With r2SCAN, we obtain for the (210) surface of Sc2AlSi2 (space group P4/mbm) an E_surf of 1.43 J/m2. With r2SCAN, we obtain for the tetragonal TaY₄N₅(001) surface (space group No. 79) an E_surf of 1.12 J/m2. With r2SCAN, we obtain for the (011) surface of AcAgSe2 (space group P21/c) an E_surf of 0.53 J/m2. With r²SCAN+rVV10, we obtain for the tetragonal Ga₄HgAs₄S(101) surface (space group No. 82) (remark: may be polar) an E_surf of 0.83 J/m2. Calculations on the hexagonal CdOHBr(101̄0) surface (space group No. 186) with r²SCAN+rVV10 yield an E_surf of 0.39 J/m2. With r2SCAN, we obtain for the monoclinic BaKBO₃(111) surface (space group No. 12) an E_surf of 0.56 J/m2. With r2SCAN, we obtain for the monoclinic Tm₂Ho₃S₆(131) surface (space group No. 12) an E_surf of 0.67 J/m2. With r2SCAN, we obtain for the monoclinic RhNiLa₂O₆(001) surface (space group No. 14) an E_surf of 1.47 J/m2. With r2SCAN, we obtain for the hexagonal Ti₂P(101̄0) surface (space group No. 189) an E_surf of 1.94 J/m2. Calculations on the rhombohedral BiSb(011̄2) surface (space group No. 160) with r²SCAN+rVV10 yield an E_surf of 0.44 J/m2. With r2SCAN, we obtain for the (10-1) surface of Li6Y(BO3)3 (space group P21/c) an E_surf of 0.83 J/m2. With r²SCAN+rVV10, we obtain for the monoclinic LuCs₃I₆(221̄) surface (space group No. 5) an E_surf of 0.16 J/m2. Calculations on the tetragonal Hg₃Dy₂(001) surface (space group No. 139) with r2SCAN yield an E_surf of 0.91 J/m2. With r2SCAN, we obtain for the orthorhombic ZnTi₂N(150) surface (space group No. 63) an E_surf of 1.78 J/m2. Calculations on the hexagonal Rh₁₂Sr₂Si₇(101̄0) surface (space group No. 174) with r2SCAN yield an E_surf of 1.76 J/m2. Calculations on the (001) surface of HfIrZn (space group Cmcm) with r2SCAN yield an E_surf of 1.95 J/m2. Calculations on the (301) surface of Zn2TlSb2 (space group I4cm) with r2SCAN yield an E_surf of 0.38 J/m2. Calculations on the tetragonal Bi₂ZnSr(107) surface (space group No. 139) with PBEsol yield an E_surf of 0.53 J/m2. With r2SCAN, we obtain for the orthorhombic InPd₂(210) surface (space group No. 62) an E_surf of 1.20 J/m2. Calculations on the triclinic ZnCu₂GeTe₂S₂(110) surface (space group No. 1) with r²SCAN+rVV10 (remark: may be polar) yield an E_surf of 0.59 J/m2. With r2SCAN, we obtain for the Zn₂SiO₄-III(011) surface an E_surf of 0.88 J/m2. Calculations on the tetragonal Al₈Cu₄Lu(101) surface (space group No. 139) with r2SCAN yield an E_surf of 1.26 J/m2. Calculations on the trigonal In₂Se(0001) surface (space group No. 164) with r²SCAN+rVV10 yield an E_surf of 0.43 J/m2. Calculations on the C40 TiSi₂(101̄1) surface with r2SCAN yield an E_surf of 1.60 J/m2.